Calculated properties

## Si, S on a lattice site next to the N interstitial, charge +1, Cs symmetry, local vibrational mode: the highest of 3
HSE06 at r2SCAN's lattice results
harmonic mode frequency ω (64-site supercell, Brillouin zone sampled at one point): 1071 cm-1